Computed values

gaseous GaMe3(SMe2), name: (dimethyl sulfide)trimethylgallium | ωB97M-V//ωB97X-D3(BJ) | S 3p share of the extra electron's orbital in the fragmented anion 77 % | C 2p share of the extra electron's orbital in the fragmented anion 16 % | H 1s share of the extra electron's orbital in the fragmented anion 4 % | root-mean-square radius of the extra electron's orbital in the fragmented anion 2.0 Å